crystal  case  theory  remark  result
O_C in the Ti3AlC(001)/m-HfO2(001)/Ti3AlC(001) stack  in the electrode, 2.1 Å from interface 1, coordinated by 6 Ti, 7.5×10¹³ cm⁻²  DFT-HSE06  one site in one model; run without spin; not checked against measurements  formation energy at the electrode's Fermi level (against O2 molecules and graphite) -2.82 eV
loss of one H atom from adsorbed HCOOH to the Ir(111) surface, leaving HCOO* and H*  -  r²SCAN+rVV10//rev-vdW-DF2  not checked against measurements  reaction energy with each species adsorbed separately -0.78 eV